Simulation summary

formula, system, functional, remark, VBM depth below vacuum [eV]
magnesium tetrahydroaluminate (MgAl2H8), 2D form, r2SCAN, -, 8.18
ordered MoS1.5Se0.5, "2D form, uniaxial ε = -1.5% along the shortest lattice translation", PBE, doubtful, 5.52
GaSe, sheet, PBEsol, -, 5.88
gallium(II) telluride (GaTe), "2D form, at the lattice parameters of GaSe", HSE06@PBE, -, 4.81
WSSe, "2D form, uniaxial ε = +2% along the shortest lattice translation", r2SCAN, -, 5.59
Bi2SbAsSe3Te3, "2D form, biaxially strained in plane by -1%", PBE, doubtful, 5.35
ordered BiSbSe0.5Te2.5, 2D form, PBE+D3(BJ), -, 5.13
Bi3SbSe2Te4, 2D form, PBE0@PBE, doubtful, 6.28